Calculated properties

DFT (LDA) run on NiPdB in Pmn2₁ finished: density of electronic states g(E) within roughly 0.2 eV on either side of the Fermi level = 0.340 states/eV per atom